Computed values

Calculations on BaRhSbO6 in P312 with r²SCAN (remark: doubtful: the gap is so narrow that the bands may be inverted) yield a hole effective mass (harmonic mean over directions) of 1.788 m₀.

Calculations on Ba2CaSiO5 in P-42m with GGA-PBEsol (remark: doubtful) yield a hole effective mass (harmonic mean over directions) of 0.945 m₀.

Calculations on FeScF6 in R-3 with GGA-PBEsol (remark: doubtful) yield a hole effective mass (harmonic mean over directions) of 1.658 m₀.

Calculations on PtS2O8 in C2/m with optB88-vdW (remark: doubtful) yield a hole effective mass (harmonic mean over directions) of 3.857 m₀.

Calculations on Al2BiSbO8 in Cmmm with mBJ yield a hole effective mass (harmonic mean over directions) of 1.786 m₀.

Calculations on Ca2HfZrN4 in P2/m with GGA-PBEsol yield a hole effective mass (harmonic mean over directions) of 0.383 m₀, a Hill shear modulus of 135.8 GPa, a Young's modulus (Voigt–Reuss–Hill average) of 324.6 GPa, a maximum phonon frequency at Γ (simulation cell) of 617.7 1/cm, a Poisson's ratio νH in the Hill approximation of 0.195 and a longitudinal sound velocity vl (polycrystalline) of 7.401 km/s.

With GGA-PBEsol, we obtain for perovskite YGaO3 in Pnma a hole effective mass (harmonic mean over directions) of 1.140 m₀, a Hill shear modulus of 87.50 GPa, a Young's modulus (Voigt–Reuss–Hill average) of 228.0 GPa, a Poisson's ratio νH in the Hill approximation of 0.303, a longitudinal sound velocity vl (polycrystalline) of 7.018 km/s and a transverse acoustic velocity vT in polycrystalline form of 3.732 km/s.

With GGA-PBEsol, we obtain for CdTiBr6 in R-3 a hole effective mass (harmonic mean over directions) of 0.834 m₀, a Hill shear modulus of 14.44 GPa, a Young's modulus (Voigt–Reuss–Hill average) of 36.42 GPa, an elastic modulus C11 of 41.40 GPa and an elastic modulus C12 of 12.81 GPa.